Simulation summary

[DFT (r2SCAN)] silicon carbide (SiC) (space group P63mc, no. 186), Li_i at the (0001) single Shockley SF (3,1), 4H, Zhdanov sequence towards the Si face, q = +1: Bader charge of Li (on the lowest site near the fault's middle) = 0.81 e, distance from Li to its nearest atom (on the lowest site near the fault's middle) = 1.888 Å
[DFT (r2SCAN)] zinc-blende gallium arsenide (space group F-43m, no. 216), pair made of the lithium interstitial and substitutional silicon on the arsenic site, charge 0, atom: Li with 1 Si at 2.46 Å, 3 As at 2.52 Å and 6 Ga at 2.80 to 2.91 Å, part of the defect: Bader charge of Li (ground state) = 0.84 e